Computed values

Compound & Symmetry & System & Functional & Result \\
\hline
MgZn$_2$F$_6$ & P$\bar{3}$1m, no. 162 & conduction-band electrons & r²SCAN+SOC & absolute Seebeck coefficient S(T = 600 K) at doping level N = 1e+18 cm⁻³ -495 uV/K; absolute Seebeck coefficient S(T = 600 K) at doping level N = 1e+19 cm⁻³ -300 uV/K; absolute Seebeck coefficient S(T = 600 K) at doping level N = 1e+20 cm⁻³ -125 uV/K \\
YVO$_2$(SeO$_3$)$_2$ & Aem2, no. 39 & free holes & HSE06+SOC & absolute Seebeck coefficient S(T = 900 K) at doping level N = 1e+18 cm⁻³ 688 uV/K; absolute Seebeck coefficient S(T = 900 K) at doping level N = 1e+19 cm⁻³ 490 uV/K; absolute Seebeck coefficient S(T = 900 K) at doping level N = 1e+20 cm⁻³ 292 uV/K; absolute Seebeck coefficient S(T = 900 K) at doping level N = 1e+21 cm⁻³ 105 uV/K \\